Formula; Symmetry; Method; Unit-cell parameter a [Å]; Cell parameter along the c axis [Å]
Nb-Pd-Al compound NbPd₂Al₃; P4/mmm, #123; r2SCAN; 2.945; 10.38